Computed values

## Fe2AsI (No. 99), ultrathin sheet, 1-layer
rev-vdW-DF2 results
remark: doubtful
vacuum work function: 5.41 eV

## bcc Nb(110), film 4.6 angstroms in thickness
PBE results
remark: doubtful: it includes the strain energy of another functional's geometry
surface energy σ: 2.19 J/m²
measured: Nb (Im-3m): mean surface energy = 2.1 J/m² (high temperature, near melting point)

## CoNiGeSi3(11-20) (No. 160), film 5.8 angstroms in thickness
LDA results
vacuum work function: 4.92 eV

## LiZn3(0001) (No. 194), film 4.3 angstroms in thickness
PBEsol results
surface energy σ: 0.89 J/m²

## In4N3As (Cm)
GFN1-xTB (tight binding) results
mean atomic volume: 19.4 Å³/atom

## Ir2ZnSi2(0001) (No. 164), film 5.5 angstroms in thickness
PBE results
surface energy σ: 1.21 J/m²

## GaBSb2 (No. 160)
PBE results
mean atomic volume: 23.9 Å³/atom

## TaSnS3Se (Pm), sheet, 1 layer
optB88-vdW results
computed E_g: 0.00 eV

## omega-phase Ti(0001), film 10.4 angstroms in thickness
MACE-MPA-0 (machine-learned potential) results
surface energy σ: 2.39 J/m²
measured: Ti (phase not stated): mean surface energy = 1.7 J/m² (high temperature, printed temperature unit doubtful)

## ordered Sn0.25Si0.25Ge0.5 (No. 156), Al atom occupying a Sn lattice site, substitution level 1/9
PET-OMAD-S (machine-learned potential) results
energy of substitution: 0.11 eV

## NbMoTe4 (No. 187), neutral native Mo interstitial, 24-atom host supercell, chemical potentials taken from the elemental phases
r²SCAN+SOC results
remark: doubtful: it includes the strain energy of another functional's geometry
E_f: 1.54 eV

## BaBrI, neutral vacancy on the I sublattice in a sheet, 36-atom host supercell, chemical potentials taken from the elemental phases
PBE+D3(BJ) results
remark: doubtful: it includes the strain energy of another functional's geometry
E_f: 3.91 eV

## MgZnO2 (R-3m), (11-20) surface, 8.9 Å film
MACE-MPA-0 (machine-learned potential) results
surface energy σ: 1.67 J/m²

## BiScSTe2 (No. 160), ultrathin sheet, 1-layer
HSE06 results
computed E_g: 1.34 eV

## SnSiO4 (I41/amd), (110) surface, 9.3 Å film
PBE+D3(BJ) results
computed E_g: 1.73 eV

## LaYTaNbO8 (No. 5)
PBEsol results
mean atomic volume: 12.8 Å³/atom